With PBE0-D3(BJ)/SMD//B3LYP-D4 with 12 explicit outer waters, we obtain for the aqueous equilibrium [BiF4(H2O)]⁻ + F⁻ ⇌ [BiF5]²⁻ + H2O (remark: the same calculation in ωB97M-V/SMD missed its lab check; the method's mean absolute error on like measurements is 2.2 log units) a log10 K_assoc at T = 25 °C of -0.4. With r2SCAN+rVV10, we obtain for wurtzite AlN containing 6.25 at.% boron relative to total cations (σ = 0, monodomain, single SQS configuration, Al45B3N48) (remark: not checked against measurements) a piezoelectric coefficient e33 of 1.43 C/m², a piezoelectric coefficient e31 of -0.55 C/m², a piezoelectric coefficient e15 of -0.26 C/m² and an e31,eff of a substrate-clamped thin film of -0.95 C/m².